Simulation summary

tungsten on the gallium site with added hydrogen near the interface of a-HfO2 on a-InGa3Zn2O8, at a depth of 1.5 Å in amorphous InGa3Zn2O8 from interface 1
functional: r²SCAN
remark: one site in one model; shallow levels aren't counted; includes a wider rearrangement of the stack
most stable charge state over the full E_F range of the a-InGa3Zn2O8 bandgap: 4 e